{"compound": "NbZn5", "space_group": "Cmmm", "system": "(130) surface", "method": "r2SCAN meta-GGA", "surface formation energy [J m-2]": 1.48}
{"compound": "VZr31N32", "space_group": "Pm-3m", "method": "r2SCAN meta-GGA", "bulk modulus B [GPa]": 262}
{"compound": "SnLaO(2 0 1) surface", "space_group": "P4/nmm", "method": "r2SCAN meta-GGA", "surface formation energy [J m-2]": 0.71}
{"compound": "LiIr4Al3", "space_group": "I4/mmm", "system": "(100) surface", "method": "r2SCAN meta-GGA", "remark": "on (100), O next to Al, Ir and Li, H to Ir and Li", "E_FS(H2O dissociation, adjacent fragments, r²SCAN) [eV]": -2.15}
{"compound": "BiAg3Te4", "space_group": "I-42m", "method": "r²SCAN+rVV10", "flatness of the crystal's equilibrium form": 1, "Wadell sphericity of the Wulff polyhedron": 0.94}
{"compound": "Ag3PTe4", "space_group": "Pmn21", "method": "HSE06 hybrid DFT", "calculated minimum direct energy gap [eV]": 0.74, "density ρ [g/cm3]": 5.85, "energy above the convex hull of competing phases [meV/atom]": 32}
{"compound": "RuSrO4", "space_group": "I41/a", "method": "r2SCAN meta-GGA", "bulk modulus B [GPa]": 73}
{"compound": "AlSr2O3Br", "space_group": "P21/c", "method": "r2SCAN meta-GGA", "E_form [eV/atom]": -3.02}